First-principles data

At the VASP (PBE, half hole) level, the NC–Si–O–Si–Cl dimer structure strained by +1.5% shows a N 1s chemical shift of -1.08 eV and a ΔEB(Si 2p) of the right atom of 1.50 eV. At the Quantum ESPRESSO (PBE, equivalent core) level, the dimerized surface in the H–Si–NH–Si(O)(O)–SH configuration shows a N 1s chemical shift of -0.19 eV. At the VASP (PBE, initial state) level, the H3C–Si(μ-O)Si(NH)–SH dimer subjected to +1% strain shows a N 1s chemical shift of -0.25 eV and a ΔEB(Si 2p) of the right atom of 0.76 eV. According to VASP (PBE, half hole), the Si–CH2–Si(NH)(O) dimer capped with H2N– (left) and –H (right) at a strain of −1% has a N 1s chemical shift of 0.04 eV and a ΔEB(Si 2p) of the right atom of 2.24 eV. At the r2SCAN ΔSCF with a full core hole level, a surface with NC–Si(NH)–O–Si–Cl dimers at a strain of +1% shows a N 1s chemical shift of -0.78 eV and a ΔEB(Si 2p) of the right atom of 1.68 eV. At the VASP (PBE, half hole) level, the BrSi–Si(NH2) dimer structure (ε = −1%) shows a N 1s chemical shift of -0.39 eV. According to r2SCAN ΔSCF with a full core hole, the HO-Si-O-Si-CN surface dimer (ε = +0.5%) has a N 1s chemical shift of -0.86 eV, a ΔBE(Si 2p, left atom) of 1.33 eV and a ΔEB(Si 2p) of the right atom of 1.54 eV. At the VASP (PBE, half hole) level, the H2N–Si(NH)–Si–H surface dimer at +1.5% strain shows a N 1s chemical shift of 0.11 eV, a ΔBE(Si 2p, left atom) of 0.76 eV and a ΔEB(Si 2p) of the right atom of 0.07 eV. According to r2SCAN ΔSCF with a full core hole, a +0.5% strained surface of H2N–Si–CH2–Si–OH dimers has a N 1s chemical shift of 0.55 eV and a ΔEB(Si 2p) of the right atom of 0.78 eV. According to Quantum ESPRESSO (PBE, equivalent core), the HO–Si(NH)–CH2–Si–OCH3 dimer under −1% strain has a N 1s chemical shift of -1.30 eV and a ΔEB(Si 2p) of the right atom of 1.34 eV. According to r2SCAN ΔSCF with a full core hole, the +2%-strained H2N–Si–Si(CH2)–Br dimer configuration has a N 1s chemical shift of -0.39 eV. At the VASP (PBE, half hole) level, the F–Si–O–Si(CH2)(O)–NH2 dimer under +0.1% strain shows a N 1s chemical shift of 0.80 eV and a ΔBE(Si 2p, left atom) of 2.10 eV.